MgCr4O8 (F-43m), +1% biaxial strain in the (001) plane, other dimensions held by DFT-PBE => average nearest-neighbor distance 1.957 Å, minimum first-shell coordination distance d_min of O 1.932 Å, longest center-to-vertex distance in the O coordination polyhedron 2.018 Å
MnFeNi (Imm2), +2.4% biaxial strain in the (001) plane by DFT-PBEsol (remark: doubtful) => Fermi velocity averaged over the Fermi surface 2.188 10⁵ m/s, strain energy 20.30 meV/atom, avg. in-plane stress (+ = tension) 12.92 GPa